Calculated properties

We ran PBEsol on the band of the antisymmetric Si-C stretch of CH3 bonded to Si (mixed with the rock of CH3 bonded to Si; skeletal bend at Si bonded to two C and two O; one mode per cell) at the reacting site after the step O-H* + SiMe3(OMe) → O-SiMe2(OMe)* + CH4 on (101) surface of α-cristobalite SiO2 with 4.9 Q³ silanols/nm² (computational cell 1.6 nm² in area) (remark: the product may have lower forms) and found that its mean bond distance of the stretching bonds is 1.850 Å.